First-principles data

collision-limit rate theory on PW6B95-D3(BJ)//ωB97X-D3(BJ) gives the vapor-phase conversion of Zn(C2H5)2 and AlH3 into ZnH(C2H5) and AlH2(C2H5) by exchange of ligands (remark: not checked against measurements; no saddle was found, and the real rate may be far lower) a log10 of an upper limit on the rate constant (cm³ molecule⁻¹ s⁻¹) at 100 °C in the high-pressure limit of -9.3, a log10 of an upper limit on the rate constant (cm³ molecule⁻¹ s⁻¹) at 200 °C in the high-pressure limit of -9.3, a log10 of an upper limit on the rate constant (cm³ molecule⁻¹ s⁻¹) at 300 °C in the high-pressure limit of -9.3 and a log10 of an upper limit on the rate constant (cm³ molecule⁻¹ s⁻¹) at 400 °C in the high-pressure limit of -9.2.

collision theory for hard spheres 5 Å across predicts that the vapor-phase conversion of MoCl4 and AlH(CH3)2 into MoHCl3 and Al(CH3)2Cl by exchange of ligands (remark: not checked against measurements; no saddle was found, and the real rate may be far lower) has a log10 of an upper limit on the rate constant (cm³ molecule⁻¹ s⁻¹) at 100 °C in the high-pressure limit of -9.5, a log10 of an upper limit on the rate constant (cm³ molecule⁻¹ s⁻¹) at 200 °C in the high-pressure limit of -9.4, a log10 of an upper limit on the rate constant (cm³ molecule⁻¹ s⁻¹) at 300 °C in the high-pressure limit of -9.4 and a log10 of an upper limit on the rate constant (cm³ molecule⁻¹ s⁻¹) at 400 °C in the high-pressure limit of -9.4.

collision-limit rate theory on CCSD(T)//ωB97X-D3(BJ) predicts that the vapor-phase conversion of ScCl3 and Zn(C2H5)2 into Sc(C2H5)Cl2 and Zn(C2H5)Cl by exchange of ligands (remark: not checked against measurements; no saddle was found, and the real rate may be far lower) has a log10 of an upper limit on the rate constant (cm³ molecule⁻¹ s⁻¹) at 100 °C in the high-pressure limit of -14.6, a log10 of an upper limit on the rate constant (cm³ molecule⁻¹ s⁻¹) at 200 °C in the high-pressure limit of -13.3, a log10 of an upper limit on the rate constant (cm³ molecule⁻¹ s⁻¹) at 300 °C in the high-pressure limit of -12.5 and a log10 of an upper limit on the rate constant (cm³ molecule⁻¹ s⁻¹) at 400 °C in the high-pressure limit of -12.0.

collision-limit rate theory on CCSD(T)//ωB97X-D3(BJ) gives the reaction of SnCl2 with CH3OH to form Sn(CH3O)Cl and HCl in the gas phase (remark: the same calculation in ωB97M-V missed its lab check on rates; no saddle was found, and the real rate may be far lower) a log10 of an upper limit on the rate constant (cm³ molecule⁻¹ s⁻¹) at 100 °C in the high-pressure limit of -16.3, a log10 of an upper limit on the rate constant (cm³ molecule⁻¹ s⁻¹) at 200 °C in the high-pressure limit of -15.0, a log10 of an upper limit on the rate constant (cm³ molecule⁻¹ s⁻¹) at 300 °C in the high-pressure limit of -14.1 and a log10 of an upper limit on the rate constant (cm³ molecule⁻¹ s⁻¹) at 400 °C in the high-pressure limit of -13.5.

collision-limit rate theory on PBE0-D3(BJ)//ωB97X-D3(BJ) gives the vapor-phase conversion of AlCl3 and BH3 into AlHCl2 and BH2Cl by exchange of ligands (remark: not checked against measurements; no saddle was found, and the real rate may be far lower) a log10 of an upper limit on the rate constant (cm³ molecule⁻¹ s⁻¹) at 100 °C in the high-pressure limit of -14.1, a log10 of an upper limit on the rate constant (cm³ molecule⁻¹ s⁻¹) at 200 °C in the high-pressure limit of -12.9, a log10 of an upper limit on the rate constant (cm³ molecule⁻¹ s⁻¹) at 300 °C in the high-pressure limit of -12.0 and a log10 of an upper limit on the rate constant (cm³ molecule⁻¹ s⁻¹) at 400 °C in the high-pressure limit of -11.4.

collision theory for hard spheres 5 Å across predicts that the gas-phase addition Ta((CH3)3CN)(N(CH3)2)3 + HI → Ta((CH3)3CNH)(N(CH3)2)3I (remark: not checked against measurements; no saddle was found, and the real rate may be far lower; may be far slower at low pressure) has a log10 of an upper limit on the rate constant (cm³ molecule⁻¹ s⁻¹) at 100 °C in the high-pressure limit of -9.6, a log10 of an upper limit on the rate constant (cm³ molecule⁻¹ s⁻¹) at 200 °C in the high-pressure limit of -9.6, a log10 of an upper limit on the rate constant (cm³ molecule⁻¹ s⁻¹) at 300 °C in the high-pressure limit of -9.6 and a log10 of an upper limit on the rate constant (cm³ molecule⁻¹ s⁻¹) at 400 °C in the high-pressure limit of -9.5.

collision theory for hard spheres 5 Å across gives the vapor-phase conversion of ZnCl2 and AlH3 into ZnHCl and AlH2Cl by exchange of ligands (remark: not checked against measurements; no saddle was found, and the real rate may be far lower) a log10 of an upper limit on the rate constant (cm³ molecule⁻¹ s⁻¹) at 100 °C in the high-pressure limit of -9.4, a log10 of an upper limit on the rate constant (cm³ molecule⁻¹ s⁻¹) at 200 °C in the high-pressure limit of -9.3, a log10 of an upper limit on the rate constant (cm³ molecule⁻¹ s⁻¹) at 300 °C in the high-pressure limit of -9.3 and a log10 of an upper limit on the rate constant (cm³ molecule⁻¹ s⁻¹) at 400 °C in the high-pressure limit of -9.2.

collision theory for hard spheres 5 Å across gives the insertion reaction MoOCl4 + SiH2 → MoO(SiH2Cl)Cl3 in the gas phase (remark: not checked against measurements; no saddle was found, and the real rate may be far lower; may be far slower at low pressure) a log10 of an upper limit on the rate constant (cm³ molecule⁻¹ s⁻¹) at 100 °C in the high-pressure limit of -9.4, a log10 of an upper limit on the rate constant (cm³ molecule⁻¹ s⁻¹) at 200 °C in the high-pressure limit of -9.3, a log10 of an upper limit on the rate constant (cm³ molecule⁻¹ s⁻¹) at 300 °C in the high-pressure limit of -9.3 and a log10 of an upper limit on the rate constant (cm³ molecule⁻¹ s⁻¹) at 400 °C in the high-pressure limit of -9.2.